First-principles data

[r2SCAN] CoFeSb₂Ti₂ (space group R3m) (remark: doubtful): E_f = -0.50 eV/atom
[PET-OMat-S (machine-learned potential)] Al₂CCe₂Ru₂ (space group C2/m): isotropic shear modulus μ (Hill approximation) = 38.22 GPa, Hill Young's modulus EH = 100.4 GPa, Poisson's ratio from the Hill-averaged bulk and shear moduli = 0.313, polycrystalline longitudinal sound velocity = 4.527 km s⁻¹, transverse wave speed cT in a polycrystalline solid = 2.362 km s⁻¹, Debye temperature from elastic constants = 294.9 K
[HSE06] O₂Rb₅RhS (space group P4/mmm): total magnetic moment per atom = 0.22 μB/atom
[PBEsol+DMFT] La₂Rh₃Zn (space group R3̄m): calculated bandgap = 0.00 eV
[r2SCAN] Co₃In₃Pd₂ (space group P6̄2m): ρ_calc = 9.104 g/cc, average nearest-neighbour interatomic distance = 2.556 Å, lattice parameter a = 6.356 Å, lattice parameter c = 3.826 Å, average Co-site bond length (12 nearest neighbors) = 2.932 Å
[LDA] MnZn3Te2Se2 (space group Cmm2), on the lattice of MnNi3Te2Se2: total magnetic moment per atom = 0.62 μB/atom
[HSE12s] CNPt₄Zr₄ (space group C2/m), at the lattice parameters of Hf₄Zr₄CN: density of electronic states g(E) within roughly 0.2 eV on either side of the Fermi level = 0.553 states/eV per atom
[vdW-DF-C09] CaTiGe2O7 (space group C2), -0.5% biaxial strain in the (001) plane: calculated bandgap = 3.20 eV
[SevenNet-0 (machine-learned potential)] IO₆PtRb (space group P3̄1m): V/N = 17.7 A^3/atom
[HSE06] OsGa2 (space group Fddd): calculated bandgap = 1.28 eV
[r2SCAN+SOC] TiAg (space group Pm-3m), on the lattice of TiCo: density of electronic states g(E) within roughly 0.2 eV on either side of the Fermi level = 1.511 states/eV per atom
[HSE06] Al₂InN₆Sc₃ (space group Amm2), +2.4% strain along the [010] axis, no transverse cell relaxation: average nearest-neighbour interatomic distance = 2.083 Å, shortest N–neighbor distance in the first coordination shell = 2.000 Å, longest N bond length in the first coordination shell = 2.354 Å
[HSE06+D3(BJ)] tetrafluorobenzene (C₆H₂F₄) (space group P2₁/c), at a pressure of 4 GPa: frequency of the lowest Γ-point optical mode (negative values denote imaginary frequencies) = 51.22 1/cm
[PBEsol] PrS₂Tl (space group R3̄m): calculated bandgap = 0.00 eV
[PBEsol] CCr₄Cu₂N (space group Pmm2), under uniaxial strain of -1.5% in the [001] direction: lattice parameter a = 2.723 Å, unit-cell edge length b = 3.874 Å, lattice parameter c = 7.625 Å, ρ_calc = 7.454 g/cc, average nearest-neighbour interatomic distance = 2.017 Å, shortest C–neighbor distance in the first coordination shell = 1.867 Å
[PBEsol] BrHOSr (space group C2/m): E_f = -2.11 eV/atom
[HSE06] AgAsLi₂S₃Se (space group Cm), (100)-plane biaxial strain: +2.4%: calculated lowest direct band-gap energy E_dir = 2.753 eV, E(ε) − E(0) = 4.819 meV per atom, ⟨σ∥⟩ (tension positive) = 1.507 GPa
[r2SCAN] Cd₂Mg₃Te₆Zn (space group P4̄m2): V/N = 33.3 A^3/atom
[PBEsol] O₈ScTe₂Tl (space group P3̄m1): E_f = -1.39 eV/atom
[HSE06] Cd₅Hg₂STe₆ (space group Cm): calculated lowest direct band-gap energy E_dir = 0.985 eV
[rev-vdW-DF2] In₅S₉Sb (space group P31m): calculated lowest direct band-gap energy E_dir = 1.352 eV
[MACE-MPA-0 (machine-learned potential)] CeCu2Si2 (space group I4/mmm): frequency of the lowest Γ-point optical mode (negative values denote imaginary frequencies) = 78.34 1/cm
[v2-sregTM] Ti2W3Ni (space group C2), at 4 GPa: density of electronic states g(E) within roughly 0.2 eV on either side of the Fermi level = 0.897 states/eV per atom
[B1WC] Na3TaF8 (space group C2/c), +2% biaxial strain in the (100) plane: calculated bandgap = 6.76 eV